Simulation summary

DFT (r2SCAN) predicts that AuS in P21/c has an average distance from the S site to its 3 nearest neighbors of 2.366 Å. r2SCAN+D3(BJ) predicts that NbS2 in C2/m (remark: doubtful: the cell's symmetry or starting geometry may have kept it from a lower structure) has an average distance from the S site to its 3 nearest neighbors of 2.471 Å.